First-principles data

Compound  Symmetry  System  Functional  Remark  Result
TiAl3  I4/mmm  dissolved Au, rich limits set by the pure elements or spontaneous vacancies, ignoring other compounds  r2SCAN  this method missed its lab check; this route is in doubt  Q (V_Al mechanism, equilibrium, Ti-rich, from the most stable site) 3.01 eV; equilibrium activation energy Q for diffusion via Al vacancies in the Al-rich limit, measured from its lowest-energy site 3.75 eV
NiAl  Pm-3m  dissolved Cu, chemical potentials bounded by the elemental phases or spontaneous vacancy formation, competing compounds not considered  optB86b-vdW on r2SCAN geometries  the same calculation in r2SCAN missed its lab check  Q (V_Al mechanism, equilibrium, Ni-rich, from the most stable site) 2.97 eV; equilibrium activation energy Q for diffusion via Al vacancies in the Al-rich limit, measured from its lowest-energy site 5.16 eV
Al<sub>3</sub>Sc  Pm-3m  dissolved Na, chemical potentials bounded by the elemental phases or spontaneous vacancy formation, competing compounds not considered  PBEsol on r2SCAN geometries  the same calculation in r2SCAN missed its lab check  equilibrium activation energy Q for diffusion via Al vacancies in the Al-rich limit, measured from its lowest-energy site 3.61 eV; Q (V_Al mechanism, equilibrium, Sc-rich, from the most stable site) 1.93 eV
CuAl<sub>2</sub>  I4/mcm  dissolved Ga, chemical potentials bounded by the elemental phases or spontaneous vacancy formation, competing compounds not considered  PBEsol on r2SCAN geometries  the same calculation in r2SCAN missed its lab check; this route is in doubt  Q (V_Al mechanism, equilibrium, Cu-rich, from the most stable site) 1.80 eV; equilibrium activation energy Q for diffusion via Al vacancies in the Al-rich limit, measured from its lowest-energy site 2.06 eV
RuAl  Pm-3m  dissolved Pt, chemical potentials bounded by the elemental phases or spontaneous vacancy formation, competing compounds not considered  PBEsol on r2SCAN geometries  the same calculation in r2SCAN missed its lab check; this route is in doubt  Q (V_Al mechanism, equilibrium, Ru-rich, from the most stable site) 7.55 eV; equilibrium activation energy Q for diffusion via Al vacancies in the Al-rich limit, measured from its lowest-energy site 11.30 eV